Computed values

[r2SCAN on HSE06 geometries] α-Al2O3, complex of a F dopant on an O site and a F dopant on an O site, charge +1, spin 1/2, about C2 symmetry, nucleus: O with 4 Al at 1.80 to 1.99 Å, 1.8 Å from the atom with the most spin, mean of 2 alike, the higher in isotropic coupling's size of 2 such (remark: this charge is never the stable one; in a test radical the isotropic part was over 25% off the all-electron value): isotropic ¹⁷O hyperfine constant A_iso = -12.0 MHz, electron–nuclear dipolar coupling constant T for ¹⁷O (A∥ = A_iso + 2T) = -1.08 MHz
[r2SCAN-D4//ωB97X-D3(BJ)] reactant complex of the gas-phase protolysis Rh(hfac)(CO)2 + (CH3)2NNH2 → Rh(CH3N(CH3)NH)(CO)2 + Hhfac, singlet; Hhfac: hexafluoroacetylacetone (enol), hfac: hexafluoroacetylacetonate (remark: not checked against measurements): 298 K enthalpy referenced to the isolated reactants = -35.6 kJ/mol